First-principles data

MgScCu2Ag2 in Imm2 was studied in r2SCAN meta-GGA, where its mean distance from Ag to its 6 nearest neighbours equals 2.636 Å.